First-principles data

compound, symmetry, system, method, result
Al3AsGaN3, "Pm, No. 6", "uniaxial strain ∥ [100]: +1.6%, transverse dimensions constant", GGA-PBEsol, lowest Γ-point phonon frequency excluding acoustic modes (imaginary reported as negative) 87.67 1/cm
Ag2Cu3Ta, "P4mm, No. 99", -, HSE06 hybrid DFT, lowest Γ-point phonon frequency excluding acoustic modes (imaginary reported as negative) 69.85 1/cm
Li2O, "Fm-3m, No. 225", -, GGA-PBEsol, "lowest Γ-point phonon frequency excluding acoustic modes (imaginary reported as negative) 447.0 1/cm; isotropic average of the lattice thermal conductivity tensor at 300 K 19.73 W/m·K; κl,avg (300 K, no isotope scattering) 20.34 W/m·K"
In2S3, "Imm2, No. 44", -1% strain applied along the [100] axis, GGA-PBEsol, lowest Γ-point phonon frequency excluding acoustic modes (imaginary reported as negative) 36.98 1/cm
Al4As2NSb, "I-42m, No. 121", P = 0.5 GPa, PET-OMAD-S+D3(BJ) (machine-learned potential), lowest Γ-point phonon frequency excluding acoustic modes (imaginary reported as negative) 92.87 1/cm
ScKTe2, P-3m1, -, DFT-LDA, lowest Γ-point phonon frequency excluding acoustic modes (imaginary reported as negative) 94.02 1/cm
wurtzite BP, P63mc, +1.5% biaxial strain in the (11-20) plane, GGA-PBEsol, lowest Γ-point phonon frequency excluding acoustic modes (imaginary reported as negative) 212.5 1/cm
ordered Ba0.5Sr0.25Ca0.25S, "P2/m, No. 10", +1.5% strain applied along the [100] axis, GGA-PBEsol, lowest Γ-point phonon frequency excluding acoustic modes (imaginary reported as negative) 68.39 1/cm
ordered PbS0.5Te0.5, "R-3m, No. 166", -, GGA-PBEsol, "lowest Γ-point phonon frequency excluding acoustic modes (imaginary reported as negative) 47.92 1/cm; isotropic average of the lattice thermal conductivity tensor at 300 K 1.347 W/m·K; κL (⊥ c, 300 K) 1.249 W/m·K; κL along the c axis at 300 K 1.542 W/m·K; κl,avg (300 K, no isotope scattering) 1.349 W/m·K"
ordered Hg0.75Zn0.25Se0.25Te0.75, "Cm, No. 8", -, MACE-MPA-0 (machine-learned potential), lowest Γ-point phonon frequency excluding acoustic modes (imaginary reported as negative) 21.48 1/cm
hexagonal perovskite Ba5O15Ta4, -, -1.6% strain applied along the [1-100] axis, GGA-PBEsol, lowest Γ-point phonon frequency excluding acoustic modes (imaginary reported as negative) 62.93 1/cm
GeMn, "P6/mmm, No. 191", lattice parameters set to MnSn values, HSE06 hybrid DFT, lowest Γ-point phonon frequency excluding acoustic modes (imaginary reported as negative) 58.08 1/cm
BaCa2S3, Immm, -, N12, lowest Γ-point phonon frequency excluding acoustic modes (imaginary reported as negative) 89.30 1/cm
HNaSn, "P2_1/m, No. 11", -, AM05, lowest Γ-point phonon frequency excluding acoustic modes (imaginary reported as negative) 80.88 1/cm
BaCaS2, R-3m, -, GGA-PBEsol, lowest Γ-point phonon frequency excluding acoustic modes (imaginary reported as negative) 107.2 1/cm
ordered Al0.25In0.75P0.5As0.25Sb0.25, "P1, No. 1", "uniaxial strain ∥ [010]: +2%, transverse dimensions constant", r2SCAN meta-GGA, lowest Γ-point phonon frequency excluding acoustic modes (imaginary reported as negative) 62.06 1/cm